DFT results

rhombohedral Rh<sub>12</sub>BaB<sub>6</sub> (space group R-3m) | r²SCAN | states at the Fermi level per eV per atom of its element (Ba 5d): 0.21 | states at the Fermi level per eV per atom of its element (Rh 4d): 1.08 | states at the Fermi level per eV per atom of its element (B 2p): 0.14
orthorhombic Ga<sub>5</sub>Pd<sub>3</sub>Ca (space group Cmcm) | r²SCAN | states at the Fermi level per eV per atom of its element (Ca 3d): 0.23 | states at the Fermi level per eV per atom of its element (Pd 4d): 0.16 | states at the Fermi level per eV per atom of its element (Ga 4s): 0.048 | states at the Fermi level per eV per atom of its element (Ga 4p): 0.29
orthorhombic Au<sub>3</sub>Pd<sub>3</sub>Mg<sub>2</sub> (space group Pmmm) | r²SCAN | states at the Fermi level per eV per atom of its element (Pd 4d): 0.13 | states at the Fermi level per eV per atom of its element (Au 5d): 0.036
hexagonal Ru<sub>3</sub>PuB<sub>2</sub> (space group P6/mmm) | r²SCAN | states at the Fermi level per eV per atom of its element (Pu 6d): 0.29 | states at the Fermi level per eV per atom of its element (Pu 5f): 2.04 | states at the Fermi level per eV per atom of its element (Ru 4d): 0.86 | states at the Fermi level per eV per atom of its element (B 2p): 0.13
tetragonal Al<sub>16</sub>Pt<sub>3</sub>Sc<sub>4</sub> (space group P4/mmm) | r²SCAN | states at the Fermi level per eV per atom of its element (Sc 3d): 0.40 | states at the Fermi level per eV per atom of its element (Pt 5d): 0.086 | states at the Fermi level per eV per atom of its element (Al 3p): 0.12
tetragonal In<sub>5</sub>Ag<sub>3</sub>Ba<sub>2</sub> (space group P-4m2) | r²SCAN | states at the Fermi level per eV per atom of its element (Ba 5d): 0.52 | states at the Fermi level per eV per atom of its element (Ag 4d): 0.050 | states at the Fermi level per eV per atom of its element (In 5s): 0.072 | states at the Fermi level per eV per atom of its element (In 5p): 0.47
tetragonal Ni<sub>3</sub>Fe<sub>4</sub> (space group I4/mmm) | r²SCAN | states at the Fermi level per eV per atom of its element (Fe 3d): 0.68 | states at the Fermi level per eV per atom of its element (Ni 3d): 0.99
trigonal Rh<sub>2</sub>BaO<sub>6</sub> (space group P-31m) | r²SCAN | states at the Fermi level per eV per atom of its element (Ba 5d): 0.013 | states at the Fermi level per eV per atom of its element (Rh 4d): 0.30 | states at the Fermi level per eV per atom of its element (O 2p): 0.11
cubic Co<sub>3</sub>Th<sub>3</sub>Sb<sub>4</sub> (space group I-43d) | r²SCAN | states at the Fermi level per eV per atom of its element (Th 6d): 0.51 | states at the Fermi level per eV per atom of its element (Th 5f): 0.24 | states at the Fermi level per eV per atom of its element (Co 3d): 1.52 | states at the Fermi level per eV per atom of its element (Sb 5s): 0.015 | states at the Fermi level per eV per atom of its element (Sb 5p): 0.28
orthorhombic Mo<sub>2</sub>Ti<sub>3</sub>Si<sub>3</sub> (space group Amm2) | r²SCAN | states at the Fermi level per eV per atom of its element (Ti 3d): 0.76 | states at the Fermi level per eV per atom of its element (Mo 4d): 0.92 | states at the Fermi level per eV per atom of its element (Si 3p): 0.094
Co2Ni4Rh3 (space group P-1) | r²SCAN | states at the Fermi level per eV per atom of its element (Co 3d): 0.93 | states at the Fermi level per eV per atom of its element (Ni 3d): 0.97 | states at the Fermi level per eV per atom of its element (Rh 4d): 0.55
rhombohedral Co<sub>9</sub>MgLa<sub>2</sub> (space group R3m) | r²SCAN | states at the Fermi level per eV per atom of its element (La 5d): 0.44 | states at the Fermi level per eV per atom of its element (La 4f): 0.11 | states at the Fermi level per eV per atom of its element (Co 3d): 0.95
hexagonal Bi<sub>2</sub>GaZr<sub>3</sub>Hf<sub>3</sub> (space group P-62m) | r²SCAN | states at the Fermi level per eV per atom of its element (Hf 5d): 0.43 | states at the Fermi level per eV per atom of its element (Zr 4d): 0.37 | states at the Fermi level per eV per atom of its element (Ga 4s): 0.003 | states at the Fermi level per eV per atom of its element (Ga 4p): 0.050 | states at the Fermi level per eV per atom of its element (Bi 6s): 0.002 | states at the Fermi level per eV per atom of its element (Bi 6p): 0.060
orthorhombic Ga<sub>4</sub>Cu<sub>3</sub>Hf<sub>2</sub> (space group Cmce) | r²SCAN | states at the Fermi level per eV per atom of its element (Hf 5d): 0.65 | states at the Fermi level per eV per atom of its element (Cu 3d): 0.097 | states at the Fermi level per eV per atom of its element (Ga 4s): 0.022 | states at the Fermi level per eV per atom of its element (Ga 4p): 0.21
tetragonal AlIn<sub>4</sub>Mg<sub>3</sub>Sr<sub>2</sub> (space group P-4m2) | r²SCAN | states at the Fermi level per eV per atom of its element (Sr 4d): 0.38 | states at the Fermi level per eV per atom of its element (In 5s): 0.034 | states at the Fermi level per eV per atom of its element (In 5p): 0.53 | states at the Fermi level per eV per atom of its element (Al 3p): 0.13
tetragonal In<sub>2</sub>AgLa (space group I4/mmm) | r²SCAN | states at the Fermi level per eV per atom of its element (La 5d): 0.57 | states at the Fermi level per eV per atom of its element (La 4f): 0.10 | states at the Fermi level per eV per atom of its element (Ag 4d): 0.043 | states at the Fermi level per eV per atom of its element (In 5s): 0.076 | states at the Fermi level per eV per atom of its element (In 5p): 0.38
rhombohedral InIr<sub>8</sub>La<sub>3</sub> (space group R3m) | r²SCAN | states at the Fermi level per eV per atom of its element (La 5d): 0.46 | states at the Fermi level per eV per atom of its element (La 4f): 0.083 | states at the Fermi level per eV per atom of its element (Ir 5d): 1.39 | states at the Fermi level per eV per atom of its element (In 5s): 0.44 | states at the Fermi level per eV per atom of its element (In 5p): 0.17
tetragonal InZr<sub>6</sub>Sc (space group P4/mmm) | r²SCAN | states at the Fermi level per eV per atom of its element (Sc 3d): 0.78 | states at the Fermi level per eV per atom of its element (Zr 4d): 1.01 | states at the Fermi level per eV per atom of its element (In 5s): 0.044 | states at the Fermi level per eV per atom of its element (In 5p): 0.40
monoclinic Pu<sub>2</sub>MnN<sub>2</sub>Te<sub>2</sub> (space group C2/m) | r²SCAN | states at the Fermi level per eV per atom of its element (Mn 3d): 0.053 | states at the Fermi level per eV per atom of its element (Pu 6d): 0.057 | states at the Fermi level per eV per atom of its element (Pu 5f): 1.01 | states at the Fermi level per eV per atom of its element (N 2p): 0.021 | states at the Fermi level per eV per atom of its element (Te 5s): 0.002 | states at the Fermi level per eV per atom of its element (Te 5p): 0.070
orthorhombic AlZnPd<sub>6</sub> (space group Cmmm) | r²SCAN | states at the Fermi level per eV per atom of its element (Pd 4d): 0.53 | states at the Fermi level per eV per atom of its element (Zn 3d): 0.012 | states at the Fermi level per eV per atom of its element (Al 3p): 0.15
BaCuGaGe2 (space group I-4m2) | r²SCAN | states at the Fermi level per eV per atom of its element (Ba 5d): 0.12 | states at the Fermi level per eV per atom of its element (Cu 3d): 0.075 | states at the Fermi level per eV per atom of its element (Ga 4s): 0.074 | states at the Fermi level per eV per atom of its element (Ga 4p): 0.076 | states at the Fermi level per eV per atom of its element (Ge 4s): 0.021 | states at the Fermi level per eV per atom of its element (Ge 4p): 0.21
orthorhombic Ni<sub>4</sub>Ca<sub>3</sub>As<sub>4</sub> (space group Pmmm) | r²SCAN | states at the Fermi level per eV per atom of its element (Ca 3d): 0.20 | states at the Fermi level per eV per atom of its element (Ni 3d): 0.79 | states at the Fermi level per eV per atom of its element (As 4s): 0.017 | states at the Fermi level per eV per atom of its element (As 4p): 0.32
tetragonal SnCuPd<sub>6</sub> (space group P4/mmm) | r²SCAN | states at the Fermi level per eV per atom of its element (Pd 4d): 0.80 | states at the Fermi level per eV per atom of its element (Cu 3d): 0.33 | states at the Fermi level per eV per atom of its element (Sn 5s): 0.20 | states at the Fermi level per eV per atom of its element (Sn 5p): 0.24
monoclinic Rh<sub>2</sub>Sc<sub>3</sub>La<sub>2</sub> (space group C2/m) | r²SCAN | states at the Fermi level per eV per atom of its element (La 5d): 1.30 | states at the Fermi level per eV per atom of its element (La 4f): 0.12 | states at the Fermi level per eV per atom of its element (Sc 3d): 0.85 | states at the Fermi level per eV per atom of its element (Rh 4d): 0.19